Simulation summary

- BaSeS3 (space group P2_1/m), (001) surface plane, 6.8 Å thick: PBE0@PBE calculated smallest direct gap 2.989 eV